tetragonal KH4Cl5 (space group I41md, tetragonal), gap: HSE06
functional: the Bethe-Salpeter equation (on r2SCAN's bands, from HSE06's gap)
photon energy of the first bright exciton (counted from HSE06's gap): 5.14 eV

PbLuO2F (space group Pnma), gap: HSE06
functional: the Bethe-Salpeter equation (on r2SCAN's bands, from HSE06's gap)
photon energy of the first bright exciton (counted from HSE06's gap): 3.65 eV

triclinic NbSiS2Br6 (space group P-1, triclinic), gap: HSE06
functional: the Bethe-Salpeter equation (on r2SCAN's bands, from HSE06's gap)
photon energy of the first bright exciton (counted from HSE06's gap): 2.62 eV

K2CSe3 (space group C2/c), gap: HSE06
functional: the Bethe-Salpeter equation (on r2SCAN's bands, from HSE06's gap)
photon energy of the first bright exciton (counted from HSE06's gap): 1.54 eV

SrCa2WO6 (space group Pc), gap: HSE06
functional: the Bethe-Salpeter equation (on r2SCAN's bands, from HSE06's gap)
photon energy of the first bright exciton (counted from HSE06's gap): 3.98 eV

monoclinic CsBiSe2 (space group C2/c, monoclinic), gap: HSE06
functional: the Bethe-Salpeter equation (on r2SCAN's bands, from HSE06's gap)
photon energy of the first bright exciton (counted from HSE06's gap): 2.07 eV